Computed values

| compound | space group | case | functional | remark | result |
|---|---|---|---|---|---|
| W2 Zr3 | I4/mmm | - | revTPSS | - | density of states within about 0.2 eV of the Fermi level 1.483 states/eV per atom |
| Cu2 Nb1 Zn3 | P4/mmm | - | r2SCAN+rVV10 | - | density of states within about 0.2 eV of the Fermi level 0.353 states/eV per atom |
| Pd4 Se1 | P-42_1c | +3.6% uniaxial strain parallel to [001] | OFR2 | - | density of states within about 0.2 eV of the Fermi level 0.474 states/eV per atom; energy relative to the unstrained cell 3.816 meV/atom; uniaxial stress, positive in tension 2.117 GPa |
| Ga1 H6 Y1 | R-3m | - | WC | - | density of states within about 0.2 eV of the Fermi level 0.096 states/eV per atom |
| Hf1 Mo3 N4 | Pm-3m | - | PBEsol+SOC | - | density of states within about 0.2 eV of the Fermi level 0.754 states/eV per atom |
| Ti3PtN | Pm-3m | on the lattice of Cr3PtN | r2SCAN+SOC | - | density of states within about 0.2 eV of the Fermi level 0.559 states/eV per atom |
| Nb1 O1 | Pm-3m | at 7.5 GPa | WC | - | density of states within about 0.2 eV of the Fermi level 0.378 states/eV per atom |
| MAX-phase V2GaN | - | - | SCAN+rVV10 | - | density of states within about 0.2 eV of the Fermi level 0.757 states/eV per atom |
| L12 TiPd3 | Pm-3m | - | PBEsol | - | density of states within about 0.2 eV of the Fermi level 0.569 states/eV per atom; mean Fermi velocity 2.072 10⁵ m/s; Drude plasma energy (mean over directions) 2.626 eV; resistivity times mean free path, ρλ (mean over directions) 31.71 10⁻¹⁶ Ω m² |
| CrB-type HfNi | - | - | PBEsol | - | density of states within about 0.2 eV of the Fermi level 0.633 states/eV per atom; mean Fermi velocity 3.294 10⁵ m/s; shear modulus (Hill average) 34.68 GPa; Young's modulus (Hill average) 97.24 GPa; Poisson's ratio (Hill average) 0.402; longitudinal speed of sound in a polycrystal 4.095 km/s |
| Si5CGe4 | I-4m2 | at 3 GPa | r2SCAN | - | density of states within about 0.2 eV of the Fermi level 0.031 states/eV per atom |
| Al4 Au1 Ga2 La1 | P4/mmm | - | r2SCAN+SOC | - | density of states within about 0.2 eV of the Fermi level 0.209 states/eV per atom |
| Ca2CrO4 | I4/mmm | - | LDA+U | - | density of states within about 0.2 eV of the Fermi level 0.282 states/eV per atom; spin polarisation near the Fermi level 100 %; largest spin moment on one atom 1.946 μB |
| Cu3 Mg2 W1 | P4/mmm | cell parameters taken from Mg2WRh3 | WC | - | density of states within about 0.2 eV of the Fermi level 0.426 states/eV per atom |
| Al5 Sr2 Zn3 | P-4m2 | - | WC | doubtful | density of states within about 0.2 eV of the Fermi level 0.313 states/eV per atom |
| ordered Ta0.25Nb0.75N | Cmm2 | - | r2SCAN+D3(BJ) | - | density of states within about 0.2 eV of the Fermi level 0.062 states/eV per atom |
| Ta3Nb4 | I4/mmm | -1.5% biaxial strain in the (110) plane | HSE06 | - | density of states within about 0.2 eV of the Fermi level 1.142 states/eV per atom; energy relative to the unstrained cell 5.593 meV/atom; mean in-plane stress, positive in tension -3.319 GPa |
| Al2 Nb1 Ru4 Ti1 | P4/mmm | - | r2SCAN | - | density of states within about 0.2 eV of the Fermi level 0.609 states/eV per atom |
| Cu1 Ti3 | Pm-3n | - | r2SCAN | - | density of states within about 0.2 eV of the Fermi level 1.125 states/eV per atom; shear modulus (Hill average) 54.42 GPa; Young's modulus (Hill average) 143.3 GPa; elastic constant C11 226.4 GPa; elastic constant C12 81.99 GPa; elastic constant C44 44.98 GPa |
| Au2 Sr1 Zr1 | P4/mmm | cell parameters taken from SrZrPt2 | LDA | - | density of states within about 0.2 eV of the Fermi level 0.928 states/eV per atom; mean Fermi velocity 3.515 10⁵ m/s |
| As1 B1 Ga3 N3 | P3m1 | - | r2SCAN-L | - | density of states within about 0.2 eV of the Fermi level 0.125 states/eV per atom |
| As2 Ba1 | P2_1/m | cell parameters taken from CaAs2 | AM05 | - | density of states within about 0.2 eV of the Fermi level 0.181 states/eV per atom |
| Ag1 Mg1 Sn2 Sr1 | I-4m2 | +3% axial strain along [001] at fixed cross-section | PBEsol | - | density of states within about 0.2 eV of the Fermi level 0.229 states/eV per atom; energy relative to the unstrained cell 6.548 meV/atom; uniaxial stress, positive in tension 2.578 GPa |
| V4W | R-3m | - | PBEsol | - | density of states within about 0.2 eV of the Fermi level 1.388 states/eV per atom; shear modulus (Hill average) 53.32 GPa; Young's modulus (Hill average) 148.0 GPa; elastic constant C11 284.8 GPa; elastic constant C12 182.8 GPa; elastic constant C13 189.3 GPa |